First-principles data

TiN(100) (clean surface), surface Ti atom (bonded to 5 N, and to O of the adsorbate; 0.2 Å above the adsorbate-free surface's top heavy atom) beside the adsorbed product of the step MeOH → OMe* + H* (MeOH dissociates at a bond to H), coverage 0.86 per nm² / r2SCAN+rVV10 (remark: the program warned about the relaxation's electronic state; the product may have lower forms) / d_min(Ti–N) 2.13 Å / longest Ti–N bond length 2.31 Å / r(Ti_surf–O_ads) 1.83 Å